gas-phase reaction SiH4 → SiH2 + H2
functional: ωB97M-V//PBE0-D3(BJ)
remark: this method missed its lab check on main-group barriers; the saddle lies below the separated products
single-step activation enthalpy at 298 K: 233.6 kJ mol⁻¹

aq. ClO⁻ oxidation of Si(GeH₃)(OH)₂-GeH₃ (Si-Ge bond, cluster model for SiGe), 3 more waters included explicitly, 1 mol dm⁻³ etchant, oxidation proceeds stepwise
functional: r2SCAN-D4/SMD//B3LYP-D4
remark: this method missed its lab check; ωB97M-V's barriers for Ge and SiGe are far above those from measured etch rates
Δ‡G at 25 °C (greatest increase from the reactants or any preceding local minimum): 37.3 kJ mol⁻¹
common logarithm of the transition-state theory (TST) rate per bond per second in 1 molar etchant at 25 °C: 6.3

dissociation of [Sb(OH)(H₂O)₄]²⁺ into [Sb(OH)₂(H₂O)₂]⁺, H₂O and H⁺ in water
functional: ωB97M-V/SMD//B3LYP-D4 with 12 explicit outer waters plus a DLPNO-CCSD(T) correction found without them
remark: the same calculation in ωB97M-V/SMD missed its lab check; the method's mean absolute error on like measurements is 1.9 log units
ionisation constant pKa at 25 °C: -5.3

silicon nitride Si-N scission by HF₂⁻ with NH₄⁺ (aqueous, cluster model Si(NH₂)₂F-NHSiH₃), microsolvated by 3 additional H2O, c(preassociated etchant) = 1 mol/L, associative path
functional: r2SCAN-D4/SMD//B3LYP-D4
remark: this method missed its lab check
Gibbs energy ΔG at 25 °C of the third intermediate (an adduct) referenced to infinitely separated reactants: -76.6 kJ mol⁻¹
TS4 Gibbs energy ΔG referenced to the separate reactants at 25 °C (transfer of hydrogen): -31.5 kJ mol⁻¹
relative Gibbs energy of intermediate 4 (adduct, 25 °C, separated reactants taken as zero): -35.5 kJ mol⁻¹
Gibbs free energy of TS5 (H transfer) relative to the separated reactants at 25 °C: -32.4 kJ mol⁻¹
Gibbs free energy at 25 °C of adduct intermediate Int5 referenced to the infinitely separated reactants: -43.2 kJ mol⁻¹
free energy of the sixth transition state (Si-N bond breaking) relative to the isolated reactants at 25 °C: -18.7 kJ mol⁻¹

an antiparallel bilayer of SnSe2 in AbC CbA stacking, under a vertical pressure of 2 GPa, sites lettered from the bottom, anions in capitals
functional: r2SCAN+rVV10
remark: not checked against measurements
H − H(AbC AcB): 208.37 meV per unit cell
vdW gap d_vdW (atomic plane to atomic plane): 3.572 Å

amorphous multicomponent oxide with In, Ga and Zn cations in a mole ratio of 1:3:6, Ga atom (neighbours O at 1.84, 1.86 and 1.86 Å; nearest metal Ga at 2.61 Å; 3.25 Å from the defect) with the most spin in its sphere at an O vacancy holding one H (charge 0; as H on metal; the missing O was bonded to 1 Ga and 3 Zn; nearest metals Zn at 1.5 Å, Ga at 2.1 Å, Zn at 2.6 Å, Zn at 3.1 Å and Ga at 3.2 Å)
functional: r2SCAN
remark: a learned potential made the glass; this form is never the stable one in HSE06
local s spin magnetization inside the PAW sphere: 0.054 electrons
on-site p spin magnetisation within the PAW radius: 0.093 electrons
l = 2 spin population in the atom's PAW augmentation sphere: 0.015 electrons

Al–Y co-doped polar o-phase Hf₀.₅Zr₀.₅O₂ (Pca2_1) with Al on 6.25% and Y on 6.25% of cation sites, compensated by vacancies on 3.12% of O sites, cell and ions relaxed to zero stress, single Hf₁₄Zr₁₄Al₂Y₂O₆₂ SQS cell
functional: r2SCAN
remark: not checked against measurements
cell length a: 5.250 Å
lattice constant b: 5.060 Å
lattice parameter c: 5.077 Å

amorphous Al₂O₃ surface with an OH density of 7.2 nm⁻², reaction O-H* + MoCl5 → O-MoCl4* + HCl at a full inhibitor layer of HCOOH (bound by HCOOH + OH* → CHO2* + H2O; 4.5 per nm²), 1.11 nm² of surface per supercell
functional: optB88-vdW//r2SCAN+rVV10
remark: not checked against measurements; an unconfirmed saddle; one patch of a glass that a learned potential made; other bonds change too; the slab has a lower form
ΔE‡ relative to the separated reactants: 0.77 eV
activation barrier relative to the adsorbed state: 2.24 eV
transition-state energy difference between the inhibited and uninhibited surfaces (inhibited − uninhibited, each at its best site): 2.00 eV